## monoclinic HfSSe (C2/m, #12), ultrathin sheet, layer count 1
PBE+D3(BJ) results
cleaving energy: 0.40 J/m²

## rhombohedral BiSbSe3 (R3m, #160), ultrathin sheet, number of layers: 2
SevenNet-0+D3(BJ) (machine-learned potential) results
cleaving energy: 0.41 J/m²

## monoclinic ZrHfS4 (P2/m, #10), ultrathin sheet, number of layers: 2
MACE-MPA-0+D3(BJ) (machine-learned potential) results
cleaving energy: 0.40 J/m²

## tetragonal SiV2MoO10 (P-4, #81), ultrathin sheet, layer count 1
PBE+D3(BJ) results
cleaving energy: 0.50 J/m²

## monoclinic Mo2TeS3 (Cm, #8), ultrathin sheet, number of layers: 2
PET-OMat-S+D3(BJ) (machine-learned potential) results
cleaving energy: 0.55 J/m²

## rhombohedral Bi2MnTe4 (R-3m, #166), ultrathin sheet, number of layers: 2
PET-OMat-S+D3(BJ) (machine-learned potential) results
cleaving energy: 0.41 J/m²

## trigonal Ga2SeS (P-3m1, #164), ultrathin sheet, layer count 1
PBE+D3(BJ) results
cleaving energy: 0.30 J/m²

## trigonal GaTlSeTe (P-3m1, #164), ultrathin sheet, number of layers: 3
PBE+D3(BJ) results
cleaving energy: 0.36 J/m²